| formula | case | method | nearest Mo neighbour distance from the Sn solute [Å] | Bader charge on the Sn solute atom [e] | volume of the Voronoi polyhedron around the Sn solute [Å3] |
|---|---|---|---|---|---|
| bcc Mo Σ11 (113)[1-10] symmetric tilt grain boundary containing Sn | solute at its minimum-energy site, area per solute 0.99 nm² | DFT (r2SCAN) | 2.80 | -0.06 | 20.7 |